DFT results

Fe2Te3S in Pm by SevenNet-l3i5 (machine-learned potential) → V/N 19.6 Å³ per atom
nickel monosilicide in Pmmn by PBEsol → ΔEf -0.55 eV/atom [experiment: NiSi (Pnma): formation enthalpy -20.6 kcal/mol (298 K)]